DFT-r2SCAN gives Ru2WSi (P4/mmm) a modulus of elasticity in shear of 159 GPa, a Young's modulus E of 408 GPa, a Poisson's coefficient ν of 0.28, a volumetric mass density of 12.8 g cm⁻³, a K of 312 GPa and an elastic anisotropy (universal index) of 0.22.
DFT-r2SCAN gives Y4SiSe2S (P2/m) a modulus of elasticity in shear of 52.0 GPa, a Young's modulus E of 128 GPa, a Poisson's coefficient ν of 0.23, a volumetric mass density of 5.03 g cm⁻³, a K of 79.9 GPa and an elastic anisotropy (universal index) of 0.77.
DFT-r2SCAN gives MoNi6Pt (Fmmm) a modulus of elasticity in shear of 91.5 GPa, a Young's modulus E of 244 GPa, a Poisson's coefficient ν of 0.33, a volumetric mass density of 11.4 g cm⁻³, a K of 245 GPa and an elastic anisotropy (universal index) of 1.3.
DFT-r2SCAN predicts that LaPdSi2 (Cmcm) has a modulus of elasticity in shear of 54.9 GPa, a Young's modulus E of 141 GPa, a Poisson's coefficient ν of 0.29, a volumetric mass density of 6.35 g cm⁻³, a K of 110 GPa and an elastic anisotropy (universal index) of 0.16.
DFT-r2SCAN predicts that Pd4Ga3Al (R3) has a modulus of elasticity in shear of 60.4 GPa, a Young's modulus E of 160 GPa, a Poisson's coefficient ν of 0.33, a volumetric mass density of 9.38 g cm⁻³, a K of 154 GPa and an elastic anisotropy (universal index) of 0.02.
r²SCAN+rVV10 predicts that C8H6ClF3N2O4 (P-1) has a modulus of elasticity in shear of 5.1 GPa, a Young's modulus E of 13.6 GPa, a Poisson's coefficient ν of 0.34, a volumetric mass density of 1.88 g cm⁻³, a K of 12.3 GPa and an elastic anisotropy (universal index) of 3.4.
DFT-r2SCAN predicts that MoNi (P2_1/m) has a modulus of elasticity in shear of 90.5 GPa, a Young's modulus E of 243 GPa, a Poisson's coefficient ν of 0.34, a volumetric mass density of 9.97 g cm⁻³, a K of 258 GPa and an elastic anisotropy (universal index) of 1.8.
DFT-r2SCAN predicts that Sc4PdIn3 (P4/mmm) has a modulus of elasticity in shear of 35.0 GPa, a Young's modulus E of 91.4 GPa, a Poisson's coefficient ν of 0.31, a volumetric mass density of 6.15 g cm⁻³, a K of 78.1 GPa and an elastic anisotropy (universal index) of 1.5.
DFT-r2SCAN gives Zr12AgAl3 (P4/mmm) a modulus of elasticity in shear of 48.6 GPa, a Young's modulus E of 126 GPa, a Poisson's coefficient ν of 0.29, a volumetric mass density of 6.33 g cm⁻³, a K of 102 GPa and an elastic anisotropy (universal index) of 0.38.
DFT-r2SCAN gives Mn3Ni5 (Cmmm) a modulus of elasticity in shear of 95.2 GPa, a Young's modulus E of 240 GPa, a Poisson's coefficient ν of 0.26, a volumetric mass density of 8.28 g cm⁻³, a K of 167 GPa and an elastic anisotropy (universal index) of 1.1.
DFT-r2SCAN predicts that ZnP4 (zinc tetraphosphide) (P2_1/c) has a modulus of elasticity in shear of 40.7 GPa, a Young's modulus E of 101 GPa, a Poisson's coefficient ν of 0.25, a volumetric mass density of 3.42 g cm⁻³, a K of 66.3 GPa and an elastic anisotropy (universal index) of 0.64.
r²SCAN+U gives Mg3NiO4 (Pm-3m) a modulus of elasticity in shear of 129 GPa, a Young's modulus E of 310 GPa, a Poisson's coefficient ν of 0.20, a volumetric mass density of 4.38 g cm⁻³, a K of 175 GPa and an elastic anisotropy (universal index) of 0.04.
r²SCAN+U predicts that FeAu2ScO6 (C2/c) has a modulus of elasticity in shear of 45.3 GPa, a Young's modulus E of 123 GPa, a Poisson's coefficient ν of 0.36, a volumetric mass density of 8.00 g cm⁻³, a K of 134 GPa and an elastic anisotropy (universal index) of 6.8.
r²SCAN+rVV10 predicts that CH6N8O5 (P2_1/m) has a modulus of elasticity in shear of 9.7 GPa, a Young's modulus E of 25.2 GPa, a Poisson's coefficient ν of 0.31, a volumetric mass density of 1.84 g cm⁻³, a K of 18.8 GPa and an elastic anisotropy (universal index) of 6.2.
DFT-r2SCAN gives CaNi5 (P6/mmm) a modulus of elasticity in shear of 71.4 GPa, a Young's modulus E of 183 GPa, a Poisson's coefficient ν of 0.28, a volumetric mass density of 6.90 g cm⁻³, a K of 138 GPa and an elastic anisotropy (universal index) of 0.12. Experimentally, it has a density of 6.61 g/cm³ (CaCu5 type, calculated from lattice parameters).
r²SCAN+rVV10 predicts that Y4AsTe3 (Cmmm) has a modulus of elasticity in shear of 38.2 GPa, a Young's modulus E of 96.7 GPa, a Poisson's coefficient ν of 0.27, a volumetric mass density of 6.05 g cm⁻³, a K of 68.9 GPa and an elastic anisotropy (universal index) of 1.6.